Computed values

Sc3RuGa2 in No. 123; DFT-r2SCAN; Ru-site V_zz 4.14 ×10²¹ V/m²; electric field gradient asymmetry η at the ruthenium nucleus 0.00; magnitude of e²qQ/h at the Ru site 46.0 MHz; frequency of the uppermost Ru NQR line 13.8 MHz; Ga-site V_zz -1.65 ×10²¹ V/m²; electric field gradient asymmetry η at the gallium nucleus 0.00
Cs3TlTh2Te6 in No. 12; r2SCAN+rVV10; Tl-site V_zz 11.7 ×10²¹ V/m²; electric field gradient asymmetry η at the thallium nucleus 0.22; Th-site V_zz -10.4 ×10²¹ V/m²; electric field gradient asymmetry η at the thorium nucleus 0.88; magnitude of e²qQ/h at the Th site 781 MHz; frequency of the uppermost Th NQR line 210 MHz
Pr2WC2 in No. 136; DFT-r2SCAN; intraband plasma frequency 2.36 eV; square root of the mean-square Fermi velocity 2.56 ×10⁵ m/s; λ × ρ_0 25.8 ×10⁻¹⁶ Ω m²; lowest free-carrier plasma energy 1.51 eV; ħω_p (max) 2.68 eV; ρ × λ (best axis) 20.9 ×10⁻¹⁶ Ω m²
Ba6PtO5 in No. 12; DFT-r2SCAN; stiffness coefficient c11 103 GPa; stiffness coefficient c12 46.5 GPa; stiffness coefficient c13 46.4 GPa; stiffness coefficient c22 100 GPa; stiffness coefficient c23 43.9 GPa; stiffness coefficient c33 103 GPa